According to HSE06+D3, K2LiBi [P63/mmc] has a magnetic moment per atom of 0.00 μ_B/atom.

According to our DFT code (r²SCAN), 10^19.45 cm⁻³ Ga-doped germanium grown at a temperature of 700 °C (remark: in holes, at the solubility limit) has a log₁₀ of the upper limit on doping in cm⁻³ of 20.82.

According to rev-vdW-DF2, CaTiBr₆ [P312] has a magnetic moment per atom of 0.00 μ_B/atom.

According to r2SCAN, Y₂Ru₂Al [Cmce] has a mean atomic volume of 20.0 Å³/atom.

At the PET-MAD, by classical dynamics level, NaTlCdF₆ [Imm2] (element: F, temperature: 800, vacancies: 0) shows a log10 of the F tracer diffusivity D* (or its upper limit) from 800 K MD simulations of the pristine crystal with a universal ML force field of -6.73 cm²/s and a log ionic conductivity log₁₀ σ_F at 800 K, or its upper bound, from universal-potential MD simulations of the ideal crystal of -1.43 S/cm.

According to VASP (PBEsol), Be/Te co-doped GaP (Be: 10^19.8 cm⁻³, Te: 10^19.7 cm⁻³, growth temperature: 1000 °C, anion share: 0.35) has a log10 p (cm^-3) of 19.11, a log₁₀ solid solubility (cm⁻³) of 20.63 and a dopant chemical potential relative to saturation of -0.298 eV.

According to PBE segregation energy in McLean's isotherm, a polycrystal of Cu + 0.225% Ti with 30 nm grains separated by Σ5(310) boundaries has a residual solute concentration in the matrix of 0.000 at%.

At the r2SCAN level, 1H-CaAlSi(101̄2) shows a γ_surf of 0.99 J m⁻².